| crystal | case | theory | result |
|---|---|---|---|
| hafnium oxide | primary knock-on oxygen atom, baddeleyite structure, monoclinic angle β = 99°, a < b < c, 0 K, cell size 192 atoms, knock-on atom 3-coordinated by hafnium, initial kinetic energy 22.6 eV, directed about 3° from [010] and 40° from one of its outward bond vectors, recoil axis offset 1.2 Å from the oxygen atom 2.5 Å ahead, single simulation | r2SCAN molecular dynamics | potential energy over the perfect crystal's (at 314.28 fs) 10.95 eV; potential energy over the perfect crystal's (at 468.03 fs) 9.36 eV; potential energy over the perfect crystal's (at 704.27 fs) 7.55 eV |
| BN | recoiling B atom, hexagonal BN structure, bonded to 3 N, 192-atom cell at 0 K, at r2SCAN+rVV10's lattice, kicked along [-1 0.31 0.69 0.57], 47° from pointing at a bonded neighbour, on a line that passes 0.8 Å from the N atom 4.0 Å ahead, one trajectory after a recoil of 42.8 eV | r2SCAN molecular dynamics | potential energy over the perfect crystal's (at 22.73 fs) 25.85 eV; potential energy over the perfect crystal's (at 34.48 fs) 32.83 eV; potential energy over the perfect crystal's (at 50.63 fs) 32.67 eV; potential energy over the perfect crystal's (at 77.72 fs) 33.87 eV; potential energy over the perfect crystal's (at 113.78 fs) 30.51 eV; potential energy over the perfect crystal's (at 172.07 fs) 28.57 eV |